| compound | theory | VBM of the film relative to the substrate [eV] | CBM of the film relative to the substrate [eV] |
|---|---|---|---|
| Ba2In2O5 (100) with a BaZnO2 (01-12) overlayer | r2SCAN+rVV10 with HSE06 band edges | -0.558 | 1.24 |
| F-43m LiZnN(110) on R3m BaTiO3(11-20), fit 2 | r2SCAN+rVV10 with HSE06 band edges | 2.87 | 1.11 |